DFT results

Ag3Pt2Cu3 [C2/m] by PET-OMat-S (machine-learned potential) → formation energy 0.02 eV per atom
Ru3CuAl4 [P4/mmm] by LDA (remark: doubtful: it includes the strain energy of another functional's geometry) → formation energy -0.59 eV per atom
Y5W2S12 [C2/m] by r²SCAN → formation energy -1.75 eV per atom
PdNi2Sn4 [C2/m] by PET-OMat-S (machine-learned potential) → formation energy -0.31 eV per atom
BSe [R3m] by MACE-MPA-0+D3(BJ) (machine-learned potential) (remark: doubtful: it relaxed to a cell whose proportions differ from the given one's by over 8%) → formation energy -0.17 eV per atom
Au6AgBi5In4 [Fmmm] by PET-OMat-S (machine-learned potential) → formation energy 0.03 eV per atom
SrRh2Zn2 [I4/mmm] by MACE-MPA-0 (machine-learned potential) → formation energy -0.33 eV per atom
RbKZrCl6 [I-4] by SCAN+rVV10 → formation energy -2.31 eV per atom
LaVO4 (lanthanum orthovanadate) [I4_1/a] by r²SCAN → formation energy -3.27 eV per atom
Ti2PS2 [R-3m], 2D sheet, 1 layer by HSE06+D3(BJ) (remark: doubtful: it includes the strain energy of another functional's geometry) → formation energy -1.34 eV per atom
W4IrRh3Ni16 [P-43m] by r²SCAN → formation energy -0.06 eV per atom
Hf2N2Se [Immm] by r²SCAN → formation energy -1.86 eV per atom